Simulation summary

Zn3Si in Pmmm, on the lattice of Cu3Si
functional: DFT (PBEsol)
resistivity ρ at 300 K: 3.4 μΩ-cm